When a surface Zr atom (bonded to 6 O, and to Cl of the adsorbate; 1.4 Å below the adsorbate-free surface's top heavy atom) beside intact adsorbed Cl2 on clean monoclinic ZrO2(-111) surface (adsorbed at an areal density of 0.75/nm²) is calculated with r2SCAN ΔSCF on r2SCAN+rVV10 geometries (remark: its lab check passed, but had no case like this; its calibration, in a metal, may not carry over; at best metastable, as a reacted form is lower; less sure for a transition metal in a compound), the Zr 3d5/2 core-level binding energy (CLBE, from the surface's pre-adsorption vacuum level, aligned to one measured peak) is 186.74 eV.